Calculated properties

At the r²SCAN level, cobalt beryllium silicide (CoBeSi) (space group Pnma, No. 62) shows a net magnetization of 0.0 μB per atom.

At the GGA-PBE level, Li$_2$CaSiO$_4$ (space group I-42m, No. 121) shows a net magnetization of 0.0 μB per atom.

At the r²SCAN level, potassium barium zinc nitride (KBa$_2$Zn$_2$N$_3$) (space group I4/mmm, No. 139) shows a net magnetization of 0.0 μB per atom.

According to GGA-PBEsol, Na11Zr8Ti2S24 (space group C2/m) (remark: the magnetic order is undecided) has a net magnetization of 0.1 μB per atom.

According to r2SCAN+rVV10, cesium calcium scandium sulfide (Cs$_2$CaSc$_2$S$_5$) (space group R3m, No. 160) has a net magnetization of 0.0 μB per atom.

According to r²SCAN, sodium bismuth oxide (NaBiO$_3$) (space group Fd-3m, No. 227) has a net magnetization of 0.0 μB per atom.

At the r2SCAN+rVV10 level, AgAsSe2 (space group R3m) shows a net magnetization of 0.0 μB per atom.

At the r2SCAN+U level, PbFeF5 (space group C2/c) shows a net magnetization of 0.0 μB per atom.

According to r²SCAN, the Fe-Co-Ni compound Fe$_2$CoNi (space group Pm-3m, No. 221) has a net magnetization of 2.2 μB per atom.

According to r2SCAN+U+rVV10, WMoCl6 (space group P-31m) has a net magnetization of 0.0 μB per atom.

According to r2SCAN+rVV10, manganese telluride (MnTe) (space group P4$_2$22, No. 93) has a net magnetization of 0.0 μB per atom.

According to r2SCAN+rVV10, barium osmium niobium oxide (BaOsNbO$_6$) (space group P312, No. 149) has a net magnetization of 0.0 μB per atom.